According to r²SCAN, CaSnP2O8 [C2/m] has a cell volume per atom of 12.6 Å^3/atom. At the EAM (force field) level, TiCuAl2 [R-3m] shows an elastic stiffness constant C44 of 27.88 GPa, a Poisson's ratio (Hill) of 0.339, a longitudinal sound velocity vl (polycrystalline) of 5.452 km s⁻¹, a S-wave velocity of the polycrystalline material of 2.694 km s⁻¹ and a Debye temperature ΘD from the average sound velocity of 358.2 K. According to OFR2, NiAu4Zn3 [P4/mmm] has a D(E) averaged from about 0.4 eV below to about 0.4 eV above EF of 0.447 states/eV per atom. At the GGA-PBEsol level, HfNi5 [F-43m] shows an elastic stiffness constant C44 of 109.5 GPa, a maximum atom-resolved spin moment of 0.123 μB, a Poisson's ratio (Hill) of 0.295, a longitudinal sound velocity vl (polycrystalline) of 5.649 km s⁻¹, a S-wave velocity of the polycrystalline material of 3.045 km s⁻¹ and a Debye temperature ΘD from the average sound velocity of 443.1 K. According to BEEF-vdW, a tantalum substitutional on tungsten in Ba2La2ZnW2O12 [R-3] (substituted fraction x = 1/4) has a net magnetic moment of the simulation cell (spin only) of 0.990 μB and a maximum atom-resolved spin moment of 0.123 μB. At the WC level, Ca3PdAl3Ge2 (10-10) [P-62m] (film thickness 18.0 Å) shows a D(E) averaged from about 0.2 eV below to about 0.2 eV above EF of 0.510 states/eV per atom. At the SevenNet-0+D3(BJ) (machine-learned potential) level, an aluminum substitutional on silicon in Cd4SiSe6 [Cc] (substituted fraction x = 1/4) shows a ΔE_sub of -0.24 eV. According to LDA, a phosphorus substitutional on selenium (site 4 of 6) in ZrSn4S4Se6 [P3m1] (substituted fraction x = 1/18) (remark: doubtful: the moment doesn't fit the electron count, so bands are partly filled on this k-mesh) has a net magnetic moment of the simulation cell (spin only) of 0.760 μB and a maximum atom-resolved spin moment of 0.097 μB. According to HISS, CrBr2 (001) [P42/mnm] (film thickness 5.6 Å) (remark: doubtful: it includes the strain energy of another functional's geometry) has a surface energy σ of 0.53 J/m². At the r²SCAN+SOC level, a neutral Ru vacancy (3-fold site) in TaRuB [Pmma] (36-atom cell) shows a D(E) averaged from about 0.4 eV below to about 0.4 eV above EF of 0.432 states/eV per atom. According to HSE, a neutral cesium antisite on the silver site in Cs2AgAs [Cmcm] (pure-element reservoirs, 32-atom supercell) (remark: doubtful: it includes the strain energy of another functional's geometry) has a defect formation energy of 1.81 eV. According to r²SCAN+rVV10, a tellurium substitutional on sulfur (site 2 of 2) in a sheet of ZrS2I2 (substituted fraction x = 1/12) has an ionization energy of 6.11 eV. According to BEEF-vdW, a neutral gallium antisite on the tin site in La5Ga2Sn [I4/mcm] (cell size N_atoms = 32) has a D(E) averaged from about 0.4 eV below to about 0.4 eV above EF of 1.200 states/eV per atom. According to r²SCAN+SOC, a tantalum substitutional on tungsten in Nb3WC4 [R-3m] (substituted fraction x = 1/4) has a D(E) averaged from about 0.4 eV below to about 0.4 eV above EF of 0.357 states/eV per atom. At the WC level, a niobium substitutional on germanium in kesterite-type Cu2ZnGeTe4 (substituted fraction x = 1/4) (remark: doubtful: the moment doesn't fit the electron count, so bands are partly filled on this k-mesh) shows a net magnetic moment of the simulation cell (spin only) of 0.709 μB and a maximum atom-resolved spin moment of 0.541 μB. According to GGA-PBEsol, a calcium substitutional on rubidium in RbTe [Pbam] (substituted fraction x = 1/16) (remark: doubtful: the moment doesn't fit the electron count, so bands are partly filled on this k-mesh) has a net magnetic moment of the simulation cell (spin only) of 0.752 μB and a maximum atom-resolved spin moment of 0.107 μB.